Simulation summary

## α-quartz SiO2(10-10) with 7.6 vicinal silanols per nm², Al atom (bonded to 3 Cl, and to O of the surface) of intact adsorbed AlCl3, coverage 0.76 per nm²
PBEsol ΔSCF on r2SCAN+rVV10 geometries results
remark: not checked against measurements
core-level Al 2p3/2 binding-energy shift (relative to Al bonded to 3 Cl in gaseous AlCl3): -1.66 eV

## AlN(0001), with NH2 on three in four of the top Al atoms and NH3 on the rest, surface Al atom (bonded to 3 N, and to O of the adsorbate; 1.9 Å below the adsorbate-free surface's top heavy atom) beside reacted CO2 (turned into CH2NO2 (with NH2 from the slab, on Al)), coverage 1.00 per nm²
r2SCAN ΔSCF on r2SCAN+rVV10 geometries results
remark: its lab check passed, but had no case like this; the slab has an unscreened polarization field; the slab's own field lowers the top's lines by roughly 0.55 eV against the substrate's; other products may be lower
core-level Al 2p3/2 binding-energy shift (relative to the substrate's own line): 0.20 eV
initial-state part of the Al 2p3/2 shift (relative to the substrate's own line): -0.01 eV

## bare GaN(10-10), Al atom (in CH3AlCl; bonded to C and Cl, and to 2 N and Ga of the surface) of reacted AlMe2Cl (split into CH3AlCl (on Ga and N) and CH3 (on Ga)), coverage 1.01 per nm²
PBEsol ΔSCF on r2SCAN+rVV10 geometries results
remark: not checked against measurements; other products may be lower
core-level Al 2p3/2 binding-energy shift (relative to Al bonded to 2 C and Cl in gaseous AlMe2Cl): -1.58 eV

## bare, unpassivated (0001) surface of the α polymorph of Al<sub>2</sub>O<sub>3</sub>, surface Al atom (bonded to 3 O, and to N of the adsorbate; 0.3 Å above the adsorbate-free surface's top heavy atom) beside intact adsorbed HNEt2, surface concentration Γ = 0.73 nm⁻²
PBEsol ΔSCF on r2SCAN+rVV10 geometries results
core-level Al 2p3/2 binding-energy shift (relative to the substrate's own line): -0.38 eV